Calculations on an In atom (bonded to 5 O; 2.75 Å from the defect) at an O vacancy (charge +2; the missing O was bonded to 3 In; nearest metals In at 2.3 Å, In at 2.5 Å, In at 2.7 Å, Ga at 3.2 Å and Ga at 3.6 Å) in amorphous InGaZnO4 of low density (4.75 g/cm³) with r²SCAN (remark: such values missed their lab check, which had only other elements; a learned potential made the glass) yield a ¹¹⁵In C_Q of 296 MHz and an EFG asymmetry parameter η of 0.34.